| formula | space group | case | theory | remark | result |
|---|---|---|---|---|---|
| (010)-oriented AuPtCa2 surface | P21/m, #11 | 8.8 Å thick layer | r2SCAN | - | average nearest-neighbor distance 2.852 angstrom; distance between the top and bottom atomic planes of the slab 6.586 angstrom; smallest interatomic separation 2.781 angstrom |
| BaYAgTe3 | Cmcm | Sr substituting for Ba, 1 in 6 | PBEsol | - | substitution energy 0.38 eV |
| Al3PtHf3Ge2 | P31m, #157 | neutral Hf vacancy (V_Hf), 27-atom simulation cell, with respect to the elemental phases | PET-OMAD-S (machine-learned potential) | - | formation enthalpy 1.72 eV |
| ZnB2C8N8 | - | neutral C vacancy (V_C) (site 1 of 2) in a sheet, 19 atoms/cell | r2SCAN | doubtful: two programs disagree under PBEsol | maximum spin magnetic moment on a single atom 1.272 Bohr magnetons |
| AlZnLa | C2/m, #12 | neutral antisite Zn on the Al sublattice (Zn_Al), 24-atom simulation cell, with respect to the elemental phases | HSE06 | doubtful: it includes the strain energy of another functional's geometry | formation enthalpy 0.25 eV |
| ordered In0.5Ga0.5S0.125Se0.875 | Cm, #8 | Cd replacing Ga (Cd_Ga) (site 1 of 4), 1/8 substitution | SG4 | - | calculated maximum gap around the Fermi energy 0.306 eV; calculated occupied-unoccupied gap 0.000 eV |
| Ga2Hf5N3 | R-3m, #166 | - | BEEF-vdW | - | D(E) averaged from about 0.4 eV below to about 0.4 eV above EF 0.333 states/eV per atom |
| InRhFeHf | F-43m, #216 | neutral antisite Hf on the In sublattice (Hf_In), 32-atom simulation cell, with respect to the elemental phases | HSE06 | doubtful: it includes the strain energy of another functional's geometry | formation enthalpy 0.18 eV |
| VB2F8 | C2/m | - | HLE16 | - | maximum spin magnetic moment on a single atom 2.886 Bohr magnetons |
| (001)-oriented IrRu surface | Pmma, #51 | 9.4 Å thick layer | PBEsol | - | WF 5.45 eV |
| Ir6ScYB | F-43m, #216 | - | PBEsol+SOC | - | D(E) averaged from about 0.4 eV below to about 0.4 eV above EF 0.591 states/eV per atom |
| PtNiLa2O6 | C2/m, #12 | - | r²SCAN+rVV10 | not the ground state | maximum spin magnetic moment on a single atom 1.614 Bohr magnetons |